crystal	space group	functional	ΔHf [eV/atom]
La6AsP3S2	C2/m	r²SCAN+rVV10	-2.08